Within transition-state theory on CCSD(T)//PBE0-D3(BJ), the gas-phase reaction ZnMe(O2CH) → ZnHMe + CO2 (remark: not checked against measurements) is found to have a log10 of the high-pressure rate constant in s⁻¹ (200 °C) of -3.4, a log10 of the high-pressure rate constant in s⁻¹ (300 °C) of -0.4 and a log10 of the high-pressure rate constant in s⁻¹ (400 °C) of 1.7. Within transition-state theory on r²SCAN-D4//PBE0-D3(BJ), the gas-phase reaction TiEt(NMe2)3 → TiH(NMe2)3 + C2H4 (remark: not checked against measurements) is found to have a log10 of the high-pressure rate constant in s⁻¹ (200 °C) of -4.5, a log10 of the high-pressure rate constant in s⁻¹ (300 °C) of -1.5 and a log10 of the high-pressure rate constant in s⁻¹ (400 °C) of 0.7.